- (11-20)-oriented SnLaSbO6 surface (P312, No. 149), 8.0-Å-thick slab: DFT-r2SCAN surface energy 1.42 J/m2
- (010)-oriented CoZr2S4 surface (Cm, No. 8), 5.4-Å-thick slab: MACE-MPA-0 (machine-learned potential) surface energy 0.93 J/m2